Computed values

crystal & symmetry & system & method & remark & result \\
\hline
HF-covered Si(110):H (one H atop each top-layer Si atom, 4.8 adsorbed HF per nm²) & - & cell area 1.25 nm² & r2SCAN+rVV10 & a rebuilt layer, which a real surface needn't reach; from a provisional projection & mean ICOHP for H-Si pairs where the added H binds to 1 Si -6.05 eV; mean H-Si bond order (ICOBI) for added H bonded to 1 Si 0.95 \\
α-quartz SiO2 & P3221 & N on O's site next to interstitial Cu, charge +2, spin 1, about C1 symmetry, nucleus: Cu with 1 N at 1.85 Å and 2 O at 1.91 to 2.21 Å, part of the defect, 1.85 Å from the atom with the most spin & DD-PBE0 on HSE06 geometries & transition-metal guests' couplings missed their lab check; much of the isotropic part may be the PAW potential's error; the orbital term is left out, and may be large & isotropic hyperfine coupling constant a_iso for ⁶³Cu 167 MHz \\
heavily As-doped 4H-SiC (P6_3mc) with 2.78% substitution on the Si sublattice (1.3×10²¹ cm⁻³) & - & periodic neutral impurity centers of 3m symmetry, pseudo-cubic site with a first shell of 4 C, pristine r2SCAN lattice vectors, non-SOC calculation & LAK on r2SCAN geometries & the same calculation in HSE06 missed its lab check; another form is close in energy, and other methods may prefer it & computed host band gap change from the same number of free electrons alone (jellium countercharge, no dopant atoms) -0.034 eV; electron optical effective mass (undoped host, same electron concentration, jellium background) 0.454 m_e; unscreened ħω_p (undoped host, same electron count, jellium background) 2.02 eV \\
gas-phase negative ion formation via e⁻ + CHBrI → CHI⁻ + Br & - & - & CCSD(T)//ωB97X-D3(BJ) & not checked against measurements & thermochemical threshold at 0 K 1.28 eV \\
orthorhombic RhSi & Pnma, No. 62 & antisite rhodium on the silicon sublattice (RhSi) & PBEsol + dilute-defect thermodynamics with r2SCAN vibrations & not checked against measurements & log10 of the equilibrium defect concentration per lattice site at 400 °C in the stoichiometric crystal -20.8; log10 of the equilibrium defect site fraction (per lattice site) at 400 °C, 0.2 at.% Rh excess -2.7; log10 of the equilibrium defect site fraction (per lattice site) at 400 °C, 0.2 at.% Si excess -38.7 \\
gas-phase reaction Cu(hfac)(N2) → Cu(hfac) + N2 & - & hfac: hexafluoroacetylacetonato & a collision-limit estimate on r2SCAN-D4//PBE0-D3(BJ) & not checked against measurements & log10 of the upper limit to the high-pressure-limit rate constant (s⁻¹) at 200 °C 4.1; log10 of the upper limit to the high-pressure-limit rate constant (s⁻¹) at 300 °C 6.3; log10 of the upper limit to the high-pressure-limit rate constant (s⁻¹) at 400 °C 7.9 \\
clean TiN (100) facet & - & reaction C4H12NSi* + H2 → C4H13NSi + H* at a full inhibitor layer of bis(dimethylamino)dimethylsilane (bound by SiMe2(NMe2)2 → SiC4H12N* + C2H6N*; 1.1 per nm²), supercell area of 1.78 nm² & r2SCAN+rVV10 & other bonds change too & final-state (FS) bond length of the new H–N bond 1.03 Å \\
fcc Al(111) with a H coverage of 8.1 atoms/nm², randomly deposited and annealed & - & ensemble average over 2 supercells, each 111 Å² in surface area & LAK + Boltzmann transport & the same calculation in r2SCAN missed its lab check & non-specularity 1 − p of electron scattering (0 if specular) 0.789; one surface's contribution to (ρ − ρ0)d in a thick film 7.63 μΩ cm nm \\
C11b MoSi2 (103)[010] symmetric tilt grain boundary containing interstitial N & - & solute concentration at the boundary of 1 atom/0.99 nm² & DFT-PBEsol & not checked against measurements & free-surface minus interface segregation energy per solute atom (Rice-Wang, negative = embrittling), with the solute at its as-cleaved surface site -2.64 eV \\
F on O's site in amorphous Ga-Zn oxide (Ga:Zn = 1:5) & - & at an O site originally bonded to Zn at 1.96 Å, Zn at 2.00 Å, Zn at 2.02 Å, Zn at 2.03 Å & DFT-HSE06 & a learned potential made the glass; not checked against measurements; one site in one model & energy of the oxygen vacancy filling reaction with half a molecule of F2 (defect charge 0 unfilled and +1 filled, Fermi level at the conduction band minimum, negative if favoured) -3.87 eV; energy of the oxygen vacancy filling reaction with half a molecule of F2 (defect charge +2 unfilled and +1 filled, Fermi level at the conduction band minimum, negative if favoured) -5.08 eV \\
BaPt5 & P6/mmm & r2SCAN structure & r2SCAN + spin-orbit coupling + Boltzmann transport with a constant mean free path & the same calculation in r2SCAN missed its lab check; the mean Hall coefficient's sign depends on the scattering that is assumed; may not be converged & nH(295 K) from the magnitude of the mean Hall coefficient 15.5 ×10²² cm⁻³; Hall mobility at 295 K normalized to a 1 nm mean free path 0.239 cm² V⁻¹ s⁻¹ \\
2H-MoS2 & P63/mmc & P on S's site next to a vacancy of S, 2H polytype, at the measured lattice, charge -1, atom: S with 3 Mo at 2.36 to 2.37 Å, 3.2 Å from the defect & r2SCAN ΔSCF & such values missed their lab check, which had only other elements & ΔBE(S 2p) vs. defect-free bulk -0.51 eV; initial-state term of ΔEB(S 2p) (defective minus perfect crystal) -0.56 eV; final-state contribution to the S 2p core-level shift relative to the perfect crystal 0.05 eV \\
loss of hydrogen to the surface, cyclo[C(CHCH2)CHCHCHCH]* → cyclo[C(CCH2)CHCHCHCH]* + H*, on Ni-terminated δ-Ni2Si(100) (axes b < a < c) & - & - & rev-vdW-DF2 & - & dTS(C-H), breaking bond 1.96 Å; transition-state imaginary-mode wavenumber with immobile slab atoms, sign dropped 404 1/cm; Q_ads^TS (Bader, net) -0.58 e; E_ZPE(TS) − E_ZPE(IS) -0.17 eV \\
gaseous Bi(vinyl)3 & - & - & PBE0-D3(BJ) & - & molecular dipole 0.02 D; ε_HOMO -6.74 eV; computed energy difference between the LUMO and the HOMO 6.20 eV; ZPE 328.1 kJ mol⁻¹; absolute entropy at 298 K (standard state) 416 J/(mol K); harmonic frequency of the mode with the highest IR intensity 1255 1/cm \\
SiF2* → SiF* + F* on Si/Ti-terminated Ti5Si3(0001) & - & - & RPBE//rev-vdW-DF2 & its magnetic state may differ from rev-vdW-DF2's; the program warned about an electronic state; the barrier may be too low, as DFT didn't follow the whole path & ETS relative to the gas-phase reactant -1.54 eV \\
O vacancy in low-density a-InGaZnO4 (density 5.24 g/cm³) & - & 168-atom model no. 4 & HSE06 (relaxed in HSE06) + transition-state theory with r2SCAN prefactors & a learned potential made the glass; not checked against measurements & log₁₀ Dq (cm² s⁻¹), q = +2, at 100 °C -25.5; log₁₀ Dq (cm² s⁻¹), q = +2, at 200 °C -20.7; log₁₀ Dq (cm² s⁻¹), q = +2, at 300 °C -17.6; log₁₀ Dq (cm² s⁻¹), q = +2, at 400 °C -15.3 \\
reaction Ta(CH3O)5(g) + 2/3 Si3H8(g) → TaSi2(s) + 5 CO(g) + 61/6 H2(g) & - & - & rev-vdW-DF2 & this method missed its lab check, putting depositions too far uphill & ZPE-uncorrected reaction energy (electronic energies only) 9.85 eV; reaction Gibbs energy at 200 °C with all gaseous species at partial pressures of 1 bar -0.12 eV; reaction Gibbs energy at 300 °C with all gaseous species at partial pressures of 1 bar -1.79 eV; reaction Gibbs energy at 400 °C with all gaseous species at partial pressures of 1 bar -3.46 eV \\
an adlayer of atomic P on Ni/Si-terminated NiSi(010) (axes b < a < c) & - & 1.16 nm² cell & optB88-vdW//rev-vdW-DF2 & not checked against measurements & E_form per adsorbate (mean, 14.7 nm⁻², reference states PH3(g), H2(g)) -0.56 eV \\
reaction Ti(N(CH3)2)3(Cp)* → Ti(cyclo[CCHCHCHCH])(N(CH3)2)3* + H* on Al-terminated γ-TiAl(110) & - & - & r2SCAN+rVV10//rev-vdW-DF2 & the same calculation in rev-vdW-DF2 missed its lab check; the energy of spin polarization is rev-vdW-DF2's; the slab's lower magnetic state isn't used & forward activation barrier from the adsorbed reactant 1.18 eV; ETS relative to the gas-phase reactant 0.04 eV \\
amorphous HfO2 with 6.7 OH/nm² & - & reaction PH2(tBu) → C4H10P* + H* (by P-H scission, with the H going to the surface's O; PH2(tBu) = (tert-butyl)phosphine), supercell area 1.19 nm², p_gas = 10 Pa & transition-state theory on r2SCAN+rVV10 & this method missed its lab check on sticking probabilities; one patch of a glass that a learned potential made; other bonds change too & Ea(from adsorbed state, 250 °C) in the Arrhenius rate law 0.97 eV; lg(A/s⁻¹) for the forward reaction of the adsorbed reactant, T = 250 °C 12.2; log10[k(250 °C)/s⁻¹] for the adsorbed precursor state reacting 2.9; lg(k_rev/s⁻¹), T = 250 °C 12.0; log10 of the site-normalised forward rate (s⁻¹) at 250 °C, reverse step neglected -1.1 \\
Pbca Hf0.5Zr0.5O2 with 6.25% Y cation-site substitution, 1.56% compensating O-site vacancies and 1.56% uncompensated O-site vacancies & - & σ = 0, single SQS configuration, Hf15Zr15Y2O62 & DFT-r2SCAN & not checked against measurements & energy referenced to the polar Pca21 structure -6.1 meV per formula unit \\
a-InGaZnO (In:Ga:Zn = 4:2:3) & - & In atom (bonded to 6 O; 2.51 Å from the defect) at interstitial H (charge -1; as a hydroxyl; nearest metals In at 2.3 Å, In at 2.5 Å, Zn at 2.5 Å, In at 2.6 Å and In at 2.8 Å) & DFT-r2SCAN & not checked against measurements; a learned potential made the glass; metals trap two of the electrons, and in HSE06 such forms are almost never as stable as charge +1; without the cell's charged background, about 0.2 eV higher per unit of positive charge; with the core hole its sign may differ & In 1s XPS binding energy shift (initial-state approximation) referenced to the mean of all In sites in the defect-free film 0.02 eV; initial-state In 1s core-level shift (CLS) from the same atom's binding energy in the pristine structure 0.15 eV \\
gaseous RuO⁺ & - & doublet, cation of: ruthenium monoxide & r2SCAN-D4//ωB97X-D3(BJ) & a ground state's spin is unsure & electronic energy of the quartet relative to the doublet -0.39 eV \\
gas-phase dissociation ZnMe(NHtBu)⁺ → Zn(NHtBu) + CH3⁺ & - & - & ωB97M-V//ωB97X-D3(BJ) & not checked against measurements & dissociation energy at 0 K 5.38 eV \\